Simulation summary

Calculations on Si on Y's site in cubic Y2O3 (space group Ia-3) (charge +2, spin 1/2, on the Y site with 6 O at a mean 2.28 Å, about C1 symmetry, nucleus: Y with 6 O at 2.19 to 2.43 Å, 2.31 Å from the atom with the most spin) with HSE06 hybrid DFT (remark: the isotropic part lacks core polarization) yield a principal ⁸⁹Y hyperfine value (smallest in size) of 4.93 MHz, a principal ⁸⁹Y hyperfine value (middle in size) of 5.21 MHz and a principal ⁸⁹Y hyperfine value (largest in size) of 5.65 MHz.